DFT results

## GeSi5C6 (P3m1), phosphorus at the carbon position (P_C) (site 6 of 6), 1 in 24
PBE results
unit-cell parameter a: 3.146 Å
lattice constant c: 15.45 Å
average bond length at the dopant site (4 nearest neighbors): 2.199 Å
volume change per atom: 2.472 %

## Ca2CuGe (Amm2), Cd substituting for Cu, 25% Cd
PBEsol results
unit-cell parameter a: 4.312 Å
b: 4.410 Å
lattice constant c: 10.45 Å
average bond length at the dopant site (2 nearest neighbors): 2.690 Å
volume change per atom: 3.206 %